Within r2SCAN+rVV10, In4Bi3As (Pm-3m) is found to have a bulk modulus of 54 GPa.
Ba2Ru3O10 (C2/m) was studied in r2SCAN, where its bulk modulus equals 116 GPa.